Relaxed structures from a DFT study of a neutral Te atom on Si's site in clean Si(001)-2×1, with its top layer of Ge

They can include metastable forms and reference structures, such as a clean host or a free molecule. Learned potentials proposed many of the starting structures, and made any amorphous part.

A slab (Ge16H32Si207Te), relaxed in r2SCAN+rVV10 with the first 64 atoms held:
256
Lattice="15.3748 0 0 0 15.3748 0 0 0 32.5" pbc="T T F"
H 1.133 1.922 6
H 2.711 1.922 6
H 4.977 1.922 6
H 6.554 1.922 6
H 8.82 1.922 6
H 10.398 1.922 6
H 12.664 1.922 6
H 14.242 1.922 6
H 1.133 5.766 6
H 2.711 5.766 6
H 4.977 5.766 6
H 6.554 5.766 6
H 8.82 5.766 6
H 10.398 5.766 6
H 12.664 5.766 6
H 14.242 5.766 6
H 1.133 9.609 6
H 2.711 9.609 6
H 4.977 9.609 6
H 6.554 9.609 6
H 8.82 9.609 6
H 10.398 9.609 6
H 12.664 9.609 6
H 14.242 9.609 6
H 1.133 13.453 6
H 2.711 13.453 6
H 4.977 13.453 6
H 6.554 13.453 6
H 8.82 13.453 6
H 10.398 13.453 6
H 12.664 13.453 6
H 14.242 13.453 6
Si 0 1.922 6.968
Si 3.844 1.922 6.968
Si 7.687 1.922 6.968
Si 11.531 1.922 6.968
Si 0 5.766 6.968
Si 3.844 5.766 6.968
Si 7.687 5.766 6.968
Si 11.531 5.766 6.968
Si 0 9.609 6.968
Si 3.844 9.609 6.968
Si 7.687 9.609 6.968
Si 11.531 9.609 6.968
Si 0 13.453 6.968
Si 3.844 13.453 6.968
Si 7.687 13.453 6.968
Si 11.531 13.453 6.968
Si 0 0 8.327
Si 3.844 0 8.327
Si 7.687 0 8.327
Si 11.531 0 8.327
Si 0 3.844 8.327
Si 3.844 3.844 8.327
Si 7.687 3.844 8.327
Si 11.531 3.844 8.327
Si 0 7.687 8.327
Si 3.844 7.687 8.327
Si 7.687 7.687 8.327
Si 11.531 7.687 8.327
Si 0 11.531 8.327
Si 3.844 11.531 8.327
Si 7.687 11.531 8.327
Si 11.531 11.531 8.327
Si 1.922 0.001 9.681
Si 5.765 0 9.687
Si 9.609 0 9.681
Si 13.453 0 9.687
Si 1.922 3.844 9.681
Si 5.766 3.844 9.687
Si 9.609 3.843 9.682
Si 13.453 3.844 9.687
Si 1.922 7.687 9.681
Si 5.765 7.687 9.687
Si 9.609 7.688 9.682
Si 13.453 7.688 9.687
Si 1.922 11.53 9.681
Si 5.765 11.531 9.687
Si 9.609 11.531 9.681
Si 13.453 11.531 9.687
Si 1.922 1.923 11.038
Si 5.765 1.922 11.048
Si 9.609 1.922 11.038
Si 13.454 1.922 11.048
Si 1.922 5.766 11.037
Si 5.765 5.765 11.048
Si 9.609 5.766 11.037
Si 13.454 5.766 11.048
Si 1.922 9.608 11.038
Si 5.765 9.609 11.048
Si 9.609 9.609 11.038
Si 13.454 9.609 11.048
Si 1.922 13.453 11.033
Si 5.765 13.453 11.048
Si 9.609 13.453 11.037
Si 13.454 13.453 11.048
Si 0.006 1.922 12.403
Si 3.837 1.922 12.403
Si 7.693 1.921 12.401
Si 11.525 1.921 12.401
Si 0.007 5.766 12.402
Si 3.837 5.765 12.402
Si 7.693 5.765 12.401
Si 11.525 5.766 12.401
Si 0.007 9.609 12.403
Si 3.837 9.609 12.403
Si 7.693 9.61 12.401
Si 11.526 9.611 12.401
Si 0.009 13.454 12.399
Si 3.834 13.452 12.399
Si 7.693 13.453 12.4
Si 11.525 13.453 12.4
Si 11.524 -0.001 13.76
Si 0.01 3.845 13.761
Si 3.831 3.845 13.763
Si 7.692 3.843 13.76
Si 11.52 3.844 13.759
Si 0.013 7.686 13.763
Si 3.834 7.687 13.761
Si 7.698 7.687 13.759
Si 11.526 7.688 13.76
Si 0.013 11.533 13.758
Si 3.83 11.533 13.76
Si 7.694 11.532 13.76
Si 11.521 11.533 13.76
Si 0.014 15.373 13.76
Si 3.831 15.373 13.758
Si 7.698 15.373 13.76
Si 1.923 0 15.144
Si 1.919 3.844 15.145
Si 5.762 3.842 15.103
Si 9.605 3.84 15.136
Si 13.452 3.843 15.098
Si 1.925 7.687 15.145
Si 5.767 7.688 15.098
Si 9.613 7.691 15.136
Si 13.456 7.689 15.102
Si 1.921 11.531 15.144
Si 5.761 11.537 15.098
Si 9.607 11.535 15.138
Si 13.456 11.539 15.093
Si 5.762 15.367 15.093
Si 9.612 15.371 15.138
Si 13.458 15.369 15.098
Si 5.751 1.911 16.441
Si 13.461 1.918 16.442
Si 5.758 9.613 16.442
Si 13.468 9.62 16.441
Si 1.919 1.923 16.514
Si 9.607 1.919 16.504
Si 1.922 5.766 16.513
Si 5.761 5.768 16.452
Si 9.609 5.766 16.498
Si 13.458 5.764 16.452
Si 1.925 9.608 16.514
Si 9.612 9.612 16.504
Si 1.922 13.453 16.511
Si 5.764 13.454 16.456
Si 9.609 13.453 16.511
Si 13.454 13.451 16.456
Si 3.87 1.92 17.844
Si 7.644 1.893 17.82
Si 11.567 1.904 17.824
Si 15.341 1.92 17.845
Si 3.873 5.765 17.847
Si 7.662 5.77 17.831
Si 11.556 5.761 17.831
Si 15.345 5.766 17.847
Si 3.877 9.612 17.845
Si 7.652 9.627 17.824
Si 11.575 9.638 17.82
Si 15.349 9.611 17.844
Si 3.871 13.454 17.843
Si 7.658 13.456 17.843
Si 11.56 13.45 17.842
Si 15.347 13.452 17.843
Si 3.87 -0.001 19.204
Si 3.899 3.843 19.205
Si 7.602 3.826 19.155
Si 11.618 3.828 19.182
Si 15.336 3.844 19.205
Si 3.882 7.687 19.205
Si 7.601 7.704 19.182
Si 11.617 7.705 19.155
Si 15.319 7.688 19.205
Si 3.907 11.533 19.205
Si 7.657 11.534 19.201
Si 11.587 11.536 19.216
Si 15.348 11.532 19.204
Si 7.631 15.37 19.217
Si 11.561 15.371 19.201
Si 15.312 15.372 19.205
Si 9.596 3.619 20.336
Si 9.623 7.911 20.336
Si 1.9 0 20.473
Si 1.932 3.84 20.471
Si 1.912 7.692 20.471
Si 1.943 11.532 20.473
Si 9.617 11.548 20.485
Si 9.601 15.357 20.485
Si 5.779 3.836 20.664
Si 13.471 3.833 20.674
Si 5.748 7.698 20.674
Si 13.439 7.695 20.664
Si 5.789 11.535 20.651
Si 13.478 11.534 20.656
Si 5.741 15.372 20.656
Si 13.429 15.37 20.651
Si 1.914 1.922 21.814
Si 1.922 5.766 21.798
Te 9.608 5.765 21.766
Si 1.929 9.61 21.814
Si 1.922 13.453 21.811
Si 9.609 13.453 21.829
Si 9.592 1.866 21.865
Si 9.627 9.665 21.865
Si 5.766 13.451 22.048
Si 13.452 13.454 22.048
Si 5.757 1.916 22.052
Si 13.448 1.906 22.054
Si 5.754 5.762 22.053
Si 13.464 5.769 22.053
Si 5.77 9.625 22.054
Si 13.462 9.615 22.051
Si 0.074 1.782 23.315
Si 7.747 1.801 23.32
Si 11.45 2.029 23.319
Si 3.755 2.055 23.31
Si 3.748 5.639 23.309
Si 0.095 5.891 23.309
Si 0.088 9.476 23.31
Si 7.768 9.503 23.319
Si 3.77 9.748 23.315
Si 11.471 9.731 23.32
Si 3.765 13.327 23.308
Si 11.455 13.321 23.311
Si 0.079 13.578 23.308
Si 7.763 13.585 23.311
Si 11.574 5.669 23.513
Si 7.643 5.861 23.514
Ge 2.906 0.001 24.12
Ge 0.927 3.831 24.127
Ge 2.916 7.699 24.127
Ge 0.937 11.53 24.121
Ge 8.633 11.55 24.112
Ge 10.586 15.356 24.112
Ge 8.569 3.804 24.246
Ge 10.648 7.727 24.243
Ge 3.305 3.846 24.923
Ge 0.538 7.684 24.922
Ge 3.312 11.54 24.923
Ge 10.991 11.534 24.906
Ge 0.531 15.365 24.922
Ge 8.228 15.372 24.905
Ge 10.966 3.796 24.954
Ge 8.252 7.735 24.953

A slab (Ge16H32Si207Te), relaxed in r2SCAN+rVV10 with the first 64 atoms held:
256
Lattice="15.3748 0 0 0 15.3748 0 0 0 32.5" pbc="T T F"
H 1.133 1.922 6
H 2.711 1.922 6
H 4.977 1.922 6
H 6.554 1.922 6
H 8.82 1.922 6
H 10.398 1.922 6
H 12.664 1.922 6
H 14.242 1.922 6
H 1.133 5.766 6
H 2.711 5.766 6
H 4.977 5.766 6
H 6.554 5.766 6
H 8.82 5.766 6
H 10.398 5.766 6
H 12.664 5.766 6
H 14.242 5.766 6
H 1.133 9.609 6
H 2.711 9.609 6
H 4.977 9.609 6
H 6.554 9.609 6
H 8.82 9.609 6
H 10.398 9.609 6
H 12.664 9.609 6
H 14.242 9.609 6
H 1.133 13.453 6
H 2.711 13.453 6
H 4.977 13.453 6
H 6.554 13.453 6
H 8.82 13.453 6
H 10.398 13.453 6
H 12.664 13.453 6
H 14.242 13.453 6
Si 0 1.922 6.968
Si 3.844 1.922 6.968
Si 7.687 1.922 6.968
Si 11.531 1.922 6.968
Si 0 5.766 6.968
Si 3.844 5.766 6.968
Si 7.687 5.766 6.968
Si 11.531 5.766 6.968
Si 0 9.609 6.968
Si 3.844 9.609 6.968
Si 7.687 9.609 6.968
Si 11.531 9.609 6.968
Si 0 13.453 6.968
Si 3.844 13.453 6.968
Si 7.687 13.453 6.968
Si 11.531 13.453 6.968
Si 0 0 8.327
Si 3.844 0 8.327
Si 7.687 0 8.327
Si 11.531 0 8.327
Si 0 3.844 8.327
Si 3.844 3.844 8.327
Si 7.687 3.844 8.327
Si 11.531 3.844 8.327
Si 0 7.687 8.327
Si 3.844 7.687 8.327
Si 7.687 7.687 8.327
Si 11.531 7.687 8.327
Si 0 11.531 8.327
Si 3.844 11.531 8.327
Si 7.687 11.531 8.327
Si 11.531 11.531 8.327
Si 1.922 0.001 9.68
Si 5.765 0 9.687
Si 9.609 0 9.681
Si 13.453 0 9.687
Si 1.922 3.844 9.681
Si 5.765 3.843 9.688
Si 9.609 3.843 9.682
Si 13.453 3.844 9.687
Si 1.922 7.687 9.681
Si 5.765 7.688 9.687
Si 9.609 7.688 9.682
Si 13.453 7.688 9.688
Si 1.922 11.53 9.68
Si 5.765 11.531 9.687
Si 9.609 11.531 9.681
Si 13.453 11.531 9.687
Si 1.922 1.922 11.037
Si 5.764 1.922 11.049
Si 9.609 1.922 11.038
Si 13.454 1.922 11.049
Si 1.922 5.766 11.036
Si 5.764 5.766 11.048
Si 9.609 5.766 11.037
Si 13.454 5.766 11.048
Si 1.922 9.609 11.037
Si 5.765 9.609 11.049
Si 9.609 9.609 11.038
Si 13.454 9.61 11.049
Si 1.922 13.453 11.033
Si 5.764 13.453 11.049
Si 9.609 13.453 11.037
Si 13.454 13.453 11.049
Si 0.007 1.921 12.402
Si 3.836 1.922 12.402
Si 7.693 1.92 12.401
Si 11.525 1.921 12.401
Si 0.008 5.765 12.402
Si 3.836 5.766 12.402
Si 7.693 5.765 12.401
Si 11.525 5.766 12.401
Si 0.008 9.609 12.402
Si 3.836 9.61 12.402
Si 7.693 9.61 12.401
Si 11.526 9.611 12.401
Si 0.01 13.454 12.4
Si 3.834 13.452 12.4
Si 7.693 13.453 12.401
Si 11.525 13.453 12.401
Si 0.015 -0.001 13.761
Si 7.698 -0.001 13.761
Si 11.525 -0.001 13.761
Si 0.01 3.844 13.761
Si 3.828 3.845 13.761
Si 7.691 3.843 13.76
Si 11.52 3.844 13.759
Si 0.016 7.686 13.761
Si 3.833 7.688 13.761
Si 7.699 7.687 13.759
Si 11.527 7.688 13.76
Si 0.014 11.533 13.759
Si 3.828 11.532 13.761
Si 7.693 11.532 13.761
Si 11.52 11.533 13.761
Si 3.83 15.373 13.759
Si 1.923 0.001 15.147
Si 1.918 3.844 15.146
Si 5.759 3.843 15.099
Si 9.605 3.84 15.136
Si 13.452 3.842 15.096
Si 1.925 7.687 15.146
Si 5.767 7.689 15.097
Si 9.613 7.691 15.136
Si 13.46 7.688 15.099
Si 1.92 11.53 15.147
Si 5.759 11.537 15.098
Si 9.606 11.535 15.139
Si 13.456 11.538 15.092
Si 5.762 15.368 15.093
Si 9.612 15.371 15.139
Si 13.46 15.369 15.098
Si 5.75 1.914 16.44
Si 13.461 1.918 16.443
Si 5.757 5.768 16.448
Si 13.461 5.763 16.448
Si 5.758 9.613 16.443
Si 13.469 9.618 16.439
Si 1.92 1.924 16.517
Si 9.606 1.92 16.505
Si 1.922 5.765 16.516
Si 9.609 5.765 16.497
Si 1.924 9.607 16.517
Si 9.612 9.611 16.505
Si 1.922 13.453 16.514
Si 5.762 13.455 16.454
Si 9.609 13.453 16.512
Si 13.456 13.451 16.454
Si 3.872 1.922 17.848
Si 7.641 1.898 17.82
Si 11.567 1.904 17.825
Si 15.341 1.922 17.848
Si 3.874 5.766 17.849
Si 7.658 5.769 17.825
Si 11.561 5.762 17.825
Si 15.344 5.766 17.849
Si 3.877 9.609 17.848
Si 7.651 9.627 17.825
Si 11.577 9.633 17.819
Si 15.346 9.609 17.848
Si 11.563 13.448 17.84
Si 3.873 13.455 17.846
Si 7.655 13.458 17.84
Si 15.346 13.45 17.846
Si 3.875 0.002 19.21
Si 3.91 3.845 19.21
Si 7.604 3.831 19.158
Si 11.63 3.834 19.176
Si 15.338 3.845 19.211
Si 3.881 7.686 19.211
Si 7.589 7.697 19.177
Si 11.615 7.7 19.157
Si 15.309 7.686 19.21
Si 3.91 11.533 19.205
Si 7.658 11.538 19.2
Si 11.594 11.533 19.21
Si 15.344 11.529 19.21
Si 7.624 15.373 19.211
Si 11.561 15.368 19.199
Si 15.308 15.373 19.205
Si 9.61 3.649 20.322
Si 9.609 7.882 20.322
Si 1.898 0.002 20.469
Si 1.94 3.841 20.47
Si 1.903 7.69 20.47
Si 1.945 11.53 20.469
Si 9.623 11.537 20.47
Si 9.596 15.368 20.47
Si 5.745 0.005 20.665
Si 5.786 3.84 20.675
Si 13.472 3.838 20.68
Si 5.746 7.692 20.68
Si 13.433 7.691 20.674
Si 5.791 11.536 20.652
Si 13.473 11.526 20.664
Si 13.427 15.37 20.652
Si 1.918 1.922 21.815
Si 9.585 1.883 21.847
Si 1.922 5.766 21.804
Te 9.608 5.766 21.793
Si 1.926 9.61 21.815
Si 9.633 9.647 21.847
Si 1.922 13.453 21.808
Si 9.609 13.453 21.815
Si 5.774 13.453 22.05
Si 13.445 13.452 22.049
Si 5.781 1.92 22.069
Si 13.434 1.907 22.056
Si 5.779 5.764 22.073
Si 13.439 5.767 22.072
Si 5.784 9.624 22.056
Si 13.437 9.61 22.068
Si 0.068 1.785 23.313
Si 7.779 1.86 23.338
Si 3.766 2.057 23.312
Si 11.438 2.059 23.324
Si 3.759 5.64 23.31
Si 0.084 5.891 23.309
Si 0.077 9.473 23.312
Si 7.78 9.472 23.324
Si 3.776 9.745 23.313
Si 11.439 9.671 23.338
Si 3.768 13.33 23.307
Si 11.448 13.324 23.321
Si 0.076 13.575 23.306
Si 7.771 13.582 23.321
Si 11.559 5.663 23.553
Si 7.658 5.867 23.555
Ge 2.906 0.005 24.12
Ge 0.932 3.834 24.124
Ge 2.912 7.696 24.125
Ge 0.937 11.525 24.12
Ge 8.651 11.533 24.113
Ge 10.568 15.372 24.113
Ge 8.476 3.83 24.504
Ge 10.742 7.7 24.504
Ge 8.203 0.018 24.901
Ge 3.312 3.847 24.925
Ge 0.532 7.683 24.925
Ge 3.317 11.538 24.92
Ge 11.015 11.513 24.9
Ge 0.527 15.367 24.92
Ge 10.993 3.796 24.997
Ge 8.225 7.736 24.996

A slab (Ge16H32Si207Te), relaxed in r2SCAN+rVV10 with the first 64 atoms held:
256
Lattice="15.3748 0 0 0 15.3748 0 0 0 32.5" pbc="T T F"
H 1.133 1.922 6
H 2.711 1.922 6
H 4.977 1.922 6
H 6.554 1.922 6
H 8.82 1.922 6
H 10.398 1.922 6
H 12.664 1.922 6
H 14.242 1.922 6
H 1.133 5.766 6
H 2.711 5.766 6
H 4.977 5.766 6
H 6.554 5.766 6
H 8.82 5.766 6
H 10.398 5.766 6
H 12.664 5.766 6
H 14.242 5.766 6
H 1.133 9.609 6
H 2.711 9.609 6
H 4.977 9.609 6
H 6.554 9.609 6
H 8.82 9.609 6
H 10.398 9.609 6
H 12.664 9.609 6
H 14.242 9.609 6
H 1.133 13.453 6
H 2.711 13.453 6
H 4.977 13.453 6
H 6.554 13.453 6
H 8.82 13.453 6
H 10.398 13.453 6
H 12.664 13.453 6
H 14.242 13.453 6
Si 0 1.922 6.968
Si 3.844 1.922 6.968
Si 7.687 1.922 6.968
Si 11.531 1.922 6.968
Si 0 5.766 6.968
Si 3.844 5.766 6.968
Si 7.687 5.766 6.968
Si 11.531 5.766 6.968
Si 0 9.609 6.968
Si 3.844 9.609 6.968
Si 7.687 9.609 6.968
Si 11.531 9.609 6.968
Si 0 13.453 6.968
Si 3.844 13.453 6.968
Si 7.687 13.453 6.968
Si 11.531 13.453 6.968
Si 0 0 8.327
Si 3.844 0 8.327
Si 7.687 0 8.327
Si 11.531 0 8.327
Si 0 3.844 8.327
Si 3.844 3.844 8.327
Si 7.687 3.844 8.327
Si 11.531 3.844 8.327
Si 0 7.687 8.327
Si 3.844 7.687 8.327
Si 7.687 7.687 8.327
Si 11.531 7.687 8.327
Si 0 11.531 8.327
Si 3.844 11.531 8.327
Si 7.687 11.531 8.327
Si 11.531 11.531 8.327
Si 1.922 0.001 9.681
Si 5.765 0 9.687
Si 9.609 0 9.681
Si 13.453 0 9.687
Si 1.922 3.844 9.681
Si 5.765 3.844 9.687
Si 9.609 3.844 9.682
Si 13.453 3.844 9.687
Si 1.922 7.687 9.681
Si 5.766 7.687 9.687
Si 9.609 7.688 9.682
Si 13.453 7.687 9.687
Si 1.922 11.53 9.681
Si 5.765 11.531 9.687
Si 9.609 11.531 9.681
Si 13.453 11.531 9.687
Si 1.922 1.923 11.038
Si 5.765 1.922 11.048
Si 9.609 1.922 11.038
Si 13.454 1.922 11.048
Si 1.922 5.765 11.037
Si 5.765 5.766 11.048
Si 9.609 5.766 11.037
Si 13.454 5.765 11.048
Si 1.922 9.608 11.038
Si 5.765 9.609 11.048
Si 9.609 9.609 11.038
Si 13.454 9.609 11.048
Si 1.922 13.453 11.033
Si 5.765 13.453 11.048
Si 9.609 13.453 11.037
Si 13.454 13.453 11.048
Si 0.007 1.922 12.403
Si 3.837 1.922 12.403
Si 7.693 1.921 12.401
Si 11.526 1.921 12.401
Si 0.007 5.765 12.402
Si 3.837 5.766 12.402
Si 7.693 5.766 12.401
Si 11.526 5.765 12.401
Si 0.006 9.609 12.403
Si 3.837 9.609 12.403
Si 7.693 9.61 12.401
Si 11.525 9.61 12.401
Si 0.009 13.452 12.399
Si 3.834 13.454 12.398
Si 7.693 13.453 12.4
Si 11.525 13.453 12.4
Si 3.83 -0.001 13.76
Si 7.694 -0.001 13.76
Si 11.521 -0.001 13.76
Si 0.013 3.844 13.763
Si 3.834 3.845 13.761
Si 7.698 3.843 13.759
Si 11.527 3.843 13.76
Si 0.01 7.686 13.761
Si 3.831 7.687 13.763
Si 7.692 7.688 13.76
Si 11.521 7.688 13.759
Si 0.014 11.532 13.76
Si 3.83 11.534 13.757
Si 7.698 11.532 13.76
Si 11.525 11.532 13.76
Si 0.013 15.372 13.758
Si 1.921 0 15.144
Si 1.925 3.844 15.145
Si 5.767 3.843 15.098
Si 9.613 3.84 15.136
Si 13.456 3.842 15.103
Si 1.919 7.687 15.145
Si 5.762 7.689 15.102
Si 9.606 7.691 15.136
Si 13.451 7.688 15.098
Si 1.923 11.531 15.143
Si 5.762 11.539 15.092
Si 9.612 11.535 15.138
Si 13.458 11.537 15.098
Si 5.761 15.369 15.098
Si 9.607 15.371 15.138
Si 13.456 15.367 15.094
Si 5.758 1.918 16.444
Si 13.467 1.911 16.443
Si 5.751 9.62 16.441
Si 13.461 9.613 16.444
Si 1.925 1.923 16.514
Si 9.612 1.919 16.504
Si 1.922 5.765 16.514
Si 5.761 5.764 16.452
Si 9.61 5.765 16.498
Si 13.458 5.768 16.452
Si 1.919 9.608 16.513
Si 9.608 9.612 16.503
Si 1.922 13.453 16.511
Si 5.764 13.452 16.455
Si 9.609 13.453 16.512
Si 13.454 13.454 16.456
Si 3.877 1.92 17.846
Si 7.653 1.904 17.824
Si 11.573 1.893 17.821
Si 15.349 1.919 17.845
Si 3.874 5.766 17.847
Si 7.662 5.76 17.83
Si 11.557 5.771 17.832
Si 15.345 5.765 17.847
Si 3.87 9.613 17.843
Si 7.645 9.637 17.819
Si 11.567 9.627 17.825
Si 15.342 9.61 17.846
Si 7.657 13.449 17.841
Si 3.872 13.453 17.843
Si 11.56 13.456 17.843
Si 15.347 13.453 17.843
Si 3.882 3.844 19.205
Si 7.601 3.828 19.182
Si 11.617 3.828 19.156
Si 15.319 3.843 19.206
Si 3.9 7.689 19.204
Si 7.603 7.704 19.153
Si 11.618 7.703 19.184
Si 15.338 7.686 19.206
Si 3.871 11.533 19.204
Si 7.631 11.535 19.215
Si 11.561 11.534 19.203
Si 15.313 11.533 19.205
Si 3.906 15.373 19.205
Si 7.656 15.37 19.201
Si 11.587 15.369 19.218
Si 15.348 15.373 19.204
Si 9.622 3.618 20.336
Si 9.595 7.911 20.336
Si 1.943 -0.001 20.473
Si 1.912 3.84 20.472
Si 1.935 7.691 20.472
Si 1.902 11.532 20.473
Si 9.6 11.549 20.484
Si 9.616 15.355 20.485
Si 5.748 3.832 20.673
Si 13.44 3.836 20.665
Si 5.781 7.694 20.661
Si 13.472 7.696 20.675
Si 5.741 11.535 20.655
Si 13.43 11.535 20.651
Si 5.79 15.37 20.651
Si 13.478 15.371 20.657
Si 1.931 1.921 21.812
Si 1.927 5.766 21.802
Te 9.626 5.762 21.771
Si 1.916 9.611 21.811
Si 1.922 13.453 21.814
Si 9.608 13.452 21.831
Si 9.629 1.864 21.863
Si 9.594 9.665 21.861
Si 5.759 9.614 22.049
Si 5.766 13.454 22.048
Si 13.454 13.451 22.048
Si 5.774 1.905 22.055
Si 13.461 1.916 22.052
Si 5.759 5.769 22.05
Si 13.469 5.761 22.056
Si 13.451 9.625 22.054
Si 3.771 1.787 23.313
Si 11.47 1.807 23.317
Si 7.773 2.026 23.319
Si 0.09 2.05 23.308
Si 0.099 5.633 23.313
Si 3.755 5.895 23.312
Si 3.756 9.481 23.307
Si 11.452 9.509 23.316
Si 0.077 9.743 23.315
Si 7.747 9.736 23.322
Si 0.079 13.321 23.31
Si 7.762 13.32 23.314
Si 3.766 13.584 23.309
Si 11.457 13.588 23.311
Si 7.653 5.658 23.504
Si 11.585 5.854 23.522
Ge 2.92 3.836 24.127
Ge 0.932 7.693 24.126
Ge 2.908 11.535 24.12
Ge 10.586 11.555 24.115
Ge 0.938 15.37 24.12
Ge 8.638 15.352 24.113
Ge 8.586 7.725 24.215
Ge 10.664 3.806 24.273
Ge 10.997 0.003 24.905
Ge 0.542 3.838 24.924
Ge 3.309 7.691 24.922
Ge 10.97 7.74 24.946
Ge 0.534 11.533 24.924
Ge 8.226 11.533 24.913
Ge 3.312 15.372 24.923
Ge 8.259 3.791 24.957
